{"formula": "TiNb4Tc5", "sg": "P4/mmm", "xc": "r2SCAN", "interband contribution to ε_2 at 0.5 eV": 22, "interband contribution to ε_2 at 0.75 eV": 21, "interband contribution to ε_2 at 1 eV": 15, "interband contribution to ε_2 at 1.25 eV": 19, "interband contribution to ε_2 at 1.5 eV": 32, "interband contribution to ε_2 at 2 eV": 44}
{"formula": "CaMgSi (calcium magnesium silicide)", "sg": "P2_1/m", "xc": "r2SCAN shifted to the HSE06 gap", "index of refraction along b at a wavelength of 589 nm": 4.96, "n(589 nm) at 28° from c": 5.34, "RI at 589 nm (vibration direction 28° from a)": 5.93}